Computed values

## trigonal Ni₇Au₂ (P-31m), Ni_Au[0], 27-site supercell
HSE06 results
DOS within ~0.4 eV of EF: 0.284 states/eV per atom
spin polarisation in the vicinity of the Fermi level: -37.45 %
total magnetization of the cell: 20.35 μ_B
highest spin moment of any atom: 1.130 μ_B

## CsSrBi (P4/nmm), (100) surface, 11.4 Å film
SCAN+rVV10 results
electron affinity (EA): 2.19 eV

## orthorhombic CuSbS (Pnma), Bi_Sb, sublattice concentration 1/8
r2SCAN results
ΔE_sub: 0.15 eV

## hexagonal Zr₅InPb₃ (P6₃/mcm), Hg_In, sublattice concentration 1/4
HSE06 results
ΔE_sub: 0.10 eV